{"compound": "monoclinic BiYRb2Se4", "space_group": "No. 10", "method": "r²SCAN+rVV10", "mean phonon frequency (Rb) [cm-1]": 80, "mean phonon frequency (Y) [cm-1]": 134, "mean phonon frequency (Bi) [cm-1]": 75, "mean phonon frequency (Se) [cm-1]": 125}
{"compound": "orthorhombic In2Ca3As4", "space_group": "No. 58", "method": "r²SCAN+rVV10", "mean phonon frequency (Ca) [cm-1]": 163, "mean phonon frequency (In) [cm-1]": 120, "mean phonon frequency (As) [cm-1]": 147}
{"compound": "tetragonal MnRb2Br4", "space_group": "No. 139", "method": "r²SCAN+U+rVV10", "mean phonon frequency (Rb) [cm-1]": 61, "mean phonon frequency (Mn) [cm-1]": 146, "mean phonon frequency (Br) [cm-1]": 86}
{"compound": "monoclinic SnHgCu2Te3S", "space_group": "No. 8", "method": "r²SCAN+rVV10", "mean phonon frequency (Cu) [cm-1]": 119, "mean phonon frequency (Hg) [cm-1]": 59, "mean phonon frequency (Sn) [cm-1]": 129, "mean phonon frequency (Te) [cm-1]": 114, "mean phonon frequency (S) [cm-1]": 246}